First-principles data

Q: What does PBEsol give for the band of the Si-O stretch of OH bonded to Si (mixed with the motion of the slab's own bonds; 2 modes per cell) at the reacting site before the step Hf-O-H* + SiCl4 → Hf-O-SiCl3* + HCl (earlier: HfCl4 binds at O-H and loses Cl as HCl, then H2O replaces the grafted group's Cl with OH, releasing HCl (three times)) on α-cristobalite SiO₂(101) with a single-silanol density of 4.9 nm⁻² (computational cell 1.6 nm² in area) (remark: not checked against measurements)?
A: The IR intensity per cell with the field normal to the surface is 67 km/mol.

Task: estimate the PBEsol result for the band of the symmetric N-H stretch of NH2 bonded to Si (2 modes per cell) at the reacting site after the step N-H* + HfCl4 → N-HfCl3* + HCl on NH₂/H-terminated Si(100)-(2×1) (one of each per dimer, all NH₂ on the same side of the dimer row) (computational cell 1.2 nm² in area) (remark: not checked against measurements; the product may have lower forms).
Answer: IR intensity per cell with the field normal to the surface 7.2 km/mol

Q: What does rev-vdW-DF2 give for the band of the N-H stretch of NH bonded to two Si (3 modes per cell) on amorphous Si3N4 with 4.3 F and 4.3 NH per nm² (computational cell 1.2 nm² in area) (remark: not checked against measurements; one small patch, and a learned potential made the glass)?
A: The IR intensity per cell with the field normal to the surface is 45 km/mol.